Task: estimate the rMS-RPBEl result for CaS2 (I4/mcm).
Answer: volume per atom 22.0 A^3/atom